First-principles data

compound & symmetry & system & functional & result \\
\hline
BaCa$_4$O$_5$ & C2/m & - & HSE & calculated band gap 4.62 eV \\
MnTe & Cmc2$_1$ & (100)-plane biaxial strain: +1.2% & DD-RSH-CAM & net moment 0.00 μB/atom \\
LiAlCl$_4$ & I$\bar{4}$ & - & HSE06+BSE & binding energy of the lowest direct exciton 1.906 eV; energy of the lowest bright exciton 5.966 eV; refractive index at 589 nm with excitons 1.654 \\
Ca$_4$AgZn & P4/mmm & - & r²SCAN & density 3.024 g/cm³; mean distance to the nearest neighbour 3.177 Å; lattice constant a 3.701 Å; lattice constant c 13.37 Å; mean distance from the Ag site to its 8 nearest neighbours 3.187 Å \\